Simulation summary

Task: estimate the HSE06 hybrid DFT result for orthorhombic ScSbGa2O6 (#27) (remark: doubtful: the cell and its end members may not have kept one structure).
Answer: ScGaO3–SbGaO3 mixing energy (Pcca endmembers as reference) 21.01 meV per atom

Task: estimate the r2SCAN meta-GGA result for monoclinic Sc3SbGa4O12 (#3) (remark: doubtful: the cell and its end members may not have kept one structure).
Answer: ScGaO3–SbGaO3 mixing energy (Pcca endmembers as reference) 9.303 meV per atom